First-principles data

- Ru(acac)2(CO)2* → Ru(acac)(CO)2* + acac* on Ru(0001)/Si (12.6 Si per nm²), 1.59 nm² cell, acac: acetylacetonate: harmonic transition-state theory on r2SCAN+rVV10//rev-vdW-DF2 (remark: the same calculation in rev-vdW-DF2 missed its lab check on clean surfaces' barriers; the layer has a lower arrangement that the search missed; the search may have missed a lower arrangement of the layer; the path may rise further; only an estimate, as no saddle converged; may be too fast, as any rise to the separated fragments isn't counted) log10 of the reaction probability per collision from the gas (300 °C) -2.1